Computed values

According to RPBE, cubic La2O3 in Ia-3 has a formation enthalpy of -3.3 eV per atom. As measured, La2O3 (A-type hexagonal, P-3m1) has a formation enthalpy of -3.7181 eV/atom.
According to r2SCAN+D4, BaNd₂ZnO₅ in I4/mcm has a formation enthalpy of -3.1 eV per atom.
According to r2SCAN0, Re₄Si₇ in Cm has a formation enthalpy of -0.6 eV per atom.
At the vdW-DF3-opt2 level, Hg3Se2Br2 in C2/m shows a formation enthalpy of -0.3 eV per atom.